Ca$_{3}$As$_{4}$(1 0 1) (#43), top layer As, then As and Ca, from the bulk band edges / r²SCAN+rVV10 / ionization potential 4.30 eV
strontium orthogermanate(0 0 1) (#14), top layer SrO, then O, from the bulk band edges / HSE06 / ionization potential 5.45 eV
NaAg3O2 (Ibam), (011) surface, ending in half a plane of Na over O, from the bulk band edges / r2SCAN / ionization potential 3.95 eV
cesium pentaborate(1 0 0) (#14), top layer O, then O and BO, from the bulk band edges / r2SCAN / ionization potential 8.17 eV
ZrAgYS$_{4}$(1 1 0) (#74), top layer half a layer of Ag, then S, from the bulk band edges / HSE06 / ionization potential 5.87 eV
C$_{16}$H$_{6}$O$_{8}$Zn$_{2}$(0 0 1) (#15), top layer 2 H, then Zn, from the bulk band edges / HSE06 / ionization potential 7.27 eV
MgCaB$_{14}$(0 1 0) (#74), top layer CaMg, then B, from the bulk band edges / HSE06 / ionization potential 3.98 eV
Sr$_{5}$Sb$_{3}$F(0 0 1) (#140), top layer half a layer of SbF, then 2 Sr, from the bulk band edges / r²SCAN+rVV10 / ionization potential 3.98 eV